First-principles data

formula & system & functional & remark & shortest O–Al bond length [Å] & distance from O to its farthest bonded Al neighbor [Å] \\
\hline
amorphous Al2O3 with 7.2 F per nm² & surface O atom (bonded to 3 Al; 2.4 Å below the adsorbate-free surface's top heavy atom) beside reacted AlMe3 (split into C2H6Al (on F) and CH3 (on Al)), coverage 0.90 per nm² & r2SCAN+rVV10 & one small patch, and a learned potential made the glass; the surface is metastable, as it has a lower form; other products may be lower & 1.74 & 2.00 \\